MoSeTe (P-3m1), +3% biaxial strain in the (0001) plane, other dimensions held by PBE+D3(BJ) → calculated E$_{gap}$ 0.3 eV
rhombohedral Ga$_2$Cs$_2$SO$_3$ (R$\bar{3}$m) by PW91 → calculated E$_{gap}$ 1.9 eV
3R-WS2 (R3m), -4.5% biaxial strain in the (0001) plane by PBE0@PBE → calculated E$_{gap}$ 2.2 eV; vs expt.: unstrained WS2 (3R, R3m): optical gap = 2.07 eV
Bi$_2$Sb$_2$SeTe$_5$, free-standing 2D crystal by HSE06+D3(BJ) → calculated E$_{gap}$ 1.0 eV
MgZnO2 (R3m), +0.8% biaxial strain in the (0001) plane by revTPSS → calculated E$_{gap}$ 1.4 eV; vs expt.: Mg0.5Zn0.5O (alloy): band gap = 4.5 eV (film)
trigonal HgCdS$_2$ (P3m1), +2.4% biaxial strain in the (10-10) plane, other dimensions held by HSE06@PBE → calculated E$_{gap}$ 1.0 eV
rhombohedral nickel trialuminide (R$\bar{3}$m) by rev-vdW-DF2 → calculated E$_{gap}$ 0.0 eV; vs expt.: NiAl3 (Pnma): band gap = 0 eV (metallic, no gap)
tetragonal Ta$_2$CN (P4/nmm), +3% biaxial strain in the (100) plane, other dimensions held by WC → calculated E$_{gap}$ 0.0 eV
hexagonal HfSiC$_2$ (P6$_3$mc), +1.6% biaxial strain in the (0001) plane by optB88-vdW → calculated E$_{gap}$ 1.4 eV
Zr2N2O (P21/m), -1.5% biaxial strain in the (001) plane by PBE → calculated E$_{gap}$ 1.0 eV
tetragonal Ti$_2$CO$_2$ (I$\bar{4}$m2), at 3 GPa by GW (G0W0 from PBE) → calculated E$_{gap}$ 1.6 eV
InNbO4 (Pnna), on the lattice of BiNbO4 by PBE → calculated E$_{gap}$ 1.4 eV
rhombohedral ZrLi$_8$O$_6$ (R$\bar{3}$) by WC → calculated E$_{gap}$ 5.0 eV
tetragonal Ti$_2$PbSrO$_6$ (I$\bar{4}$2m) by r2SCAN → calculated E$_{gap}$ 2.2 eV; vs expt.: Pb0.5Sr0.5TiO3 (alloy): optical gap = 3.55 eV (film)
GaAl2P3 (C222), -1% biaxial strain in the (010) plane by PBE0@PBE → calculated E$_{gap}$ 2.8 eV
trigonal Ge$_3$C (P$\bar{3}$m1) by PW91 → calculated E$_{gap}$ 0.0 eV
monoclinic Ga$_3$In$_5$Se$_5$S$_3$ (Pm) by HSE06@PBE → calculated E$_{gap}$ 1.4 eV
h-boron nitride (P6$_3$/mmc), -1.6% uniaxial strain along [0001] by PBE0@PBE → calculated E$_{gap}$ 5.4 eV; vs expt.: unstrained BN (hexagonal, P63/mmc): band gap = 6.4 eV (approximate)
cubic cesium tin(IV) bromide by PBEsol → calculated E$_{gap}$ 1.3 eV
tetragonal MgNaCsSe$_2$ (P$\bar{4}$m2) by HSE06@PBE → calculated E$_{gap}$ 2.3 eV
tetragonal Eu$_2$STe (P4/mmm), +1% uniaxial strain along [001] by PBE → calculated E$_{gap}$ 0.0 eV
tetragonal Al$_3$Ga$_2$P$_5$ (I$\bar{4}$m2), at 4.5 GPa by HSE06 → calculated E$_{gap}$ 2.2 eV
hexagonal MgPbS$_2$ (P$\bar{6}$m2) by HSE06 → calculated E$_{gap}$ 0.0 eV
tetragonal zirconium oxide, -1.2% uniaxial strain along [001] by GLLB-SC → calculated E$_{gap}$ 7.0 eV; vs expt.: unstrained ZrO2 (tetragonal, P42/nmc): band gap = 5.8 eV